Task: estimate the rev-vdW-DF2 result for ruthenium(VIII) oxide [C2/c] (ε$_{biax}$ = +1% in the (001) plane).
Answer: strain energy -0.112 meV per atom and mean in-plane stress σ$_{∥}$ (positive = tensile) 0.243 GPa

Q: What does DFT-PBEsol give for TaMo7 [P4/mmm] (-2.4% uniaxial strain along [110])?
A: The strain energy is 11.81 meV per atom and the uniaxial stress σ (positive in tension) is -10.15 GPa.

Task: estimate the DFT-r2SCAN result for ordered Ba$_{0.25}$Sr$_{0.75}$PtTe [C2/m] (uniaxial [010] strain of -1%).
Answer: strain energy 0.618 meV per atom and uniaxial stress σ (positive in tension) -0.790 GPa

Task: estimate the revTPSS result for InGaMgO$_{4}$ [R3m] (ε$_{biax}$ = -1.6% in the (0001) plane).
Answer: strain energy 5.379 meV per atom and mean in-plane stress σ$_{∥}$ (positive = tensile) -4.604 GPa

Q: What does PET-MAD-S 1.6 (machine-learned potential) give for Sc$_{6}$BC [P2/m] (ε$_{biax}$ = +1.6% in the (001) plane)?
A: The strain energy is 4.817 meV per atom and the mean in-plane stress σ$_{∥}$ (positive = tensile) is 2.288 GPa.

Task: estimate the EAM (force field) result for Ni4Pt4Cu [I4/mmm] (+3% biaxial strain in the (110) plane, other dimensions held).
Answer: strain energy 27.50 meV per atom and mean in-plane stress σ$_{∥}$ (positive = tensile) 11.19 GPa

Q: What does PET-OMat-S (machine-learned potential) give for LuVNO [P4/mmm] (ε$_{biax}$ = +3% in the (001) plane)?
A: The strain energy is 25.06 meV per atom and the mean in-plane stress σ$_{∥}$ (positive = tensile) is 10.22 GPa.

Q: What does SevenNet-0 (machine-learned potential) give for BaCo$_{6}$As$_{2}$ [P4/mmm] (ε$_{biax}$ = +0.8% in the (001) plane)?
A: The strain energy is 0.668 meV per atom and the mean in-plane stress σ$_{∥}$ (positive = tensile) is 0.867 GPa.